Simulation summary

rock-salt TiC in Fm-3m, Ge substituting for C, 1 in 27 by r²SCAN -> a-axis length 4.361 Å, mean dopant–neighbour distance over the 6 closest atoms 2.356 Å, relative change in volume per atom 2.316 %
AlGaS2Te in #8 by HSE -> a-axis length 13.38 Å, unit cell dimension b 3.773 Å, cell parameter along the c axis 5.440 Å, density 3.813 g/cm³, average nearest-neighbor distance 2.355 Å, average distance from Te to its 2 nearest neighbors 2.527 Å